Computed values

zincite (ZnO), oxygen-site sulfur paired with oxygen-site sulfur, charge +1, spin 1/2, about Cs symmetry, nucleus: Zn with 2 O at 1.89 Å and 2 S at 2.27 Å, 2.27 Å from the atom with the most spin; DFT-HSE06 (remark: this charge is never the stable one; the isotropic part lacks core polarization); isotropic part of the zinc-67 hyperfine coupling -22.5 MHz; Zn-67 anisotropic HFCC A_dip (A∥ = A_iso + 2A_dip) 3.58 MHz
α-Al2O3, aluminum-site zinc paired with an oxygen-site vacancy, charge +2, spin 1/2, about C1 symmetry, nucleus: Zn with 5 O at 1.90 to 2.01 Å, part of the defect, 2.0 Å from the atom with the most spin; PBEsol on HSE06 geometries (remark: the isotropic part lacks core polarization); isotropic part of the zinc-67 hyperfine coupling -43.3 MHz; Zn-67 anisotropic HFCC A_dip (A∥ = A_iso + 2A_dip) -17.4 MHz